Compound & Space group & Functional & Result \\
\hline
tetragonal Th(SO$_{4}$)$_{2}$ & I$\bar{4}$m2 & DD-r2SCANH with spin-orbit coupling & computed energy gap 9.35 eV \\
rhombohedral K$_{2}$PdBr$_{3}$F$_{3}$ & R3m & r²SCAN & ion-clamped dielectric constant (r²SCAN) 3.23 \\
hexagonal RbPbCl$_{3}$ (rubidium lead trichloride) & P6$_{3}$ & HSE06 & computed smallest direct gap 5.03 eV \\
rhombohedral Sr$_{3}$Ni$_{2}$O$_{6}$ & R$\bar{3}$c & HSE06 & largest atomic magnetic moment 1.70 Bohr magnetons; μ$_{0M}$ 0.00 T; energetic preference for ferromagnetism over the lowest-lying alternative ordering -1 meV per magnetic atom \\
orthorhombic CsCr$_{2}$F$_{7}$ & Cmcm & r2SCAN+rVV10 & largest atomic magnetic moment 2.37 Bohr magnetons; μ$_{0M}$ 0.00 T; energetic preference for ferromagnetism over the lowest-lying alternative ordering -27 meV per magnetic atom \\
monoclinic PbS$_{2}$O$_{7}$ (lead(II) disulfate) & C2/c & GGA-PBE & ΔE$_{f}$ -1.30 eV per atom \\
SnP2Se6 & R3 & optB86b-vdW & D$_{calc}$ 4.69 g/cm3; E$_{hull}$ (compound itself excluded from the hull) 3 meV/atom \\
trigonal LiTl$_{2}$VCl$_{6}$ & P$\bar{3}$m1 & r2SCAN+U+rVV10 & D$_{calc}$ 4.71 g/cm3; E$_{hull}$ (compound itself excluded from the hull) -6 meV/atom \\
Cu3GeO5 & Pmm2 & GGA-PBEsol & magnetic moment per atom 0.00 μB/atom \\
monoclinic RbNb$_{3}$O$_{2}$N$_{4}$ & C2/c & r2SCAN+rVV10 & ΔE$_{f}$ -1.64 eV per atom \\
tetragonal ThTiF$_{8}$ & P4/nbm & r2SCAN+rVV10 & magnetic moment per atom 0.00 μB/atom \\
Al2O2BrCl & Pmm2 & r2SCAN+rVV10 & Young's modulus E 90 GPa \\
tetragonal AgBa$_{2}$IO$_{6}$ & I4/m & r2SCAN+rVV10 & ΔE$_{f}$ -1.73 eV per atom \\
SmAg4In2 & I4/mmm & r²SCAN & V/N 20.7 Å³ per atom \\
trigonal Li$_{5}$O$_{2}$F & P3m1 & r²SCAN & V/N 8.7 Å³ per atom \\
hexagonal Zr$_{2}$VOs$_{3}$ & P6$_{3}$/mmc & GGA-PBE & D$_{calc}$ 13.27 g/cm3; E$_{hull}$ (compound itself excluded from the hull) 6 meV/atom; atomisation energy per atom 7.61 eV per atom; DOS at the Fermi level 0.94 per eV per atom \\